Calculated properties

With r²SCAN, we obtain for Sr5Zn2Sn5 [C2/m] an enthalpy of formation of -0.6 eV/atom.